Computed values

With PBEsol, we obtain for La6Al7 [R-3m] a density of states within about 0.4 eV of the Fermi level of 0.727 states/eV per atom, a shear modulus (Hill average) of 33.57 GPa, a Young's modulus (Hill average) of 84.61 GPa, an elastic constant C11 of 109.4 GPa, an elastic constant C12 of 37.00 GPa and an elastic constant C13 of 29.78 GPa.
Calculations on the (110) surface of Fe<sub>5</sub>Co<sub>4</sub> [I4/mmm] (film 5.9 angstroms in thickness) with r2SCAN yield a magnetic moment of 2.4 μB per atom.
With N12, we obtain for Co<sub>Cu</sub> in Cu<sub>2</sub>Cr<sub>3</sub>TaS<sub>8</sub> [P2/m] (site fraction 1/4) (remark: not the ground state; doubtful: it includes the strain energy of another functional's geometry) a substitution energy of 0.2 eV.
Calculations on chalcopyrite copper gallium diselenide with HSE06 yield a bulk modulus of 65 GPa. In the lab, it shows a bulk modulus of 71 GPa (chalcopyrite).
Calculations on Ba<sub>2</sub>SnSiGe<sub>2</sub> [Pc] with PET-OMat-S (machine-learned potential) yield a transverse speed of sound in a polycrystal of 2.091 km/s and an elastic Debye temperature of 222.4 K.
With LDA, we obtain for Pt<sub>4</sub>BiSb<sub>3</sub>As<sub>4</sub> [R3] a density of states within about 0.4 eV of the Fermi level of 0.148 states/eV per atom and an energy of mixing from PtSbAs and PtBiAs in the P213 structure of 5.405 meV/atom.
Calculations on a film, in (001) orientation, of CsAgCl<sub>2</sub> (approximately 11 Å thick, with Cu on the outermost Ag sites) with PBEsol yield an ionization energy of 4.2 eV.
Calculations on the (0001) surface of Ru<sub>2</sub>Co [P-3m1] (film 12.6 angstroms in thickness) with optB88-vdW yield a density of states within about 0.2 eV of the Fermi level of 1.566 states/eV per atom, a spin polarisation near the Fermi level of -6.40 % and a largest spin moment on one atom of 0.802 μB.
With mBJ, we obtain for BaAu<sub>2</sub>SnSeS<sub>3</sub> [P1] a hole mass (harmonic mean over directions) of 0.732 m_e.
Calculations on a neutral C interstitial in Zr4SiC2 [P21/m] (28-atom cell) with PBEsol yield a density of states within about 0.4 eV of the Fermi level of 0.445 states/eV per atom.
With HSE06, we obtain for Va<sub>La</sub><sup>0</sup> in La<sub>3</sub>ZrSb<sub>5</sub> [P6<sub>3</sub>/mcm] (supercell size: 36 atoms) a density of states within about 0.4 eV of the Fermi level of 0.354 states/eV per atom.
With r2SCAN, we obtain for the (110) surface of Ta<sub>2</sub>Co<sub>2</sub>AlSb [I-42d] (film 4.1 angstroms in thickness) a surface energy of 2.3 J/m².
Calculations on SrPtTeO<sub>6</sub> [P312] with PBEsol yield a bulk modulus of 104 GPa.
With HSE06, we obtain for strontium scandate (SrSc<sub>2</sub>O<sub>4</sub>) [Cmcm] a lattice constant a of 3.176 Å, a lattice constant b of 10.44 Å and a lattice constant c of 10.58 Å.
With PET-OMat-S+D3(BJ) (machine-learned potential), we obtain for N<sub>S</sub> (next to 3 Hf) in HfSn<sub>2</sub>S<sub>2</sub>Se<sub>4</sub> [P3m1] (site fraction 1/8) a substitution energy of 1.4 eV.
Calculations on Zr2FePtSbAs [Cc] with MACE-MPA-0 (machine-learned potential) yield a bulk modulus of 150 GPa.
Calculations on Ga<sub>As</sub><sup>0</sup> (site 1 of 4) in Ga<sub>6</sub>AlAs<sub>7</sub> [C2] (56-atom supercell, elemental reference states) with HSE06 (remark: doubtful: it includes the strain energy of another functional's geometry) yield a formation energy of 3.2 eV.
Calculations on Cs<sub>2</sub>SeTe<sub>2</sub> [Cmc2<sub>1</sub>] with r2SCAN yield a calculated band gap of 0.7 eV.
With HSE06, we obtain for the (010) surface of ordered In<sub>0.5</sub>Al<sub>0.5</sub>Se [Cc] (film 8.7 angstroms in thickness) an electron affinity of 3.1 eV.
Calculations on the (100) surface of Ti<sub>2</sub>Au<sub>3</sub> [P4/nmm] (film 11.8 angstroms in thickness) with r2SCAN yield a density of states within about 0.2 eV of the Fermi level of 0.642 states/eV per atom, a spin polarisation near the Fermi level of 9.29 % and a largest spin moment on one atom of 1.243 μB.
Calculations on Cs2MnBr6 [Fm-3m] with HSE06 yield a lattice constant a of 10.93 Å, a density of 4.073 g/cm³, a mean distance to the nearest neighbour of 2.779 Å and a shortest distance between two atoms of 2.467 Å.
With HSE06, we obtain for Y<sub>3</sub>Zn<sub>11</sub> [C2/m] a density of states within about 0.4 eV of the Fermi level of 0.358 states/eV per atom.
Calculations on AuGaTe<sub>2</sub> [I-42d] with HSE06 yield a calculated widest gap near the Fermi level of 0.210 eV and a calculated gap between filled and empty levels of 0.210 eV.
Calculations on SrMg4Zn [Pmma] with SCAN yield a density of states within about 0.4 eV of the Fermi level of 0.479 states/eV per atom.